Within ωB97X-D3(BJ), the ligand redistribution Zr(CH3)2F2(g) + Al(CH3)3(g) → Zr(CH3)3F(g) + Al(CH3)2F(g) is found to have a r(Zr–F) of the reacting bond in the first reactant of 1.91 angstrom, a MBO of the reacting Zr–F bond in reactant 1 of 0.91, a Hirshfeld partial charge on the Zr atom of the first reactant of 0.88 e, a d(Al–C) of the reacting bond in the second reactant of 1.96 angstrom, a second-reactant Mayer bond order for the Al–C bond that undergoes reaction of 1.05 and a Hirshfeld charge on Al in the second reactant of 0.59 e.